tetragonal zirconium germanate (ZrGeO4) (space group P4/nbm), +2% biaxial strain in (001), no Poisson relaxation
functional: rigid-ion Morse (force field)
E_strained − E_unstrained: 14.71 meV per atom
half-trace of the in-plane stress tensor (compression negative): 10.76 GPa

orthorhombic O15SrV10 (space group Cmce), under uniaxial strain of +1% in the [010] direction
functional: r²SCAN
E_strained − E_unstrained: -49.02 meV per atom

tetragonal LaPd6Zr (space group P4/mmm), under uniaxial strain of -0.75% in the [100] direction
functional: MACE-MPA-0 (machine-learned potential)
E_strained − E_unstrained: 0.495 meV per atom
uniaxial normal stress (compression negative): -1.191 GPa

orthorhombic AsCaMgPSr (space group Cmc2_1), (100)-plane biaxial strain: +2.4%
functional: PET-OMAD-S+D3(BJ) (machine-learned potential)
E_strained − E_unstrained: 6.465 meV per atom
half-trace of the in-plane stress tensor (compression negative): 1.752 GPa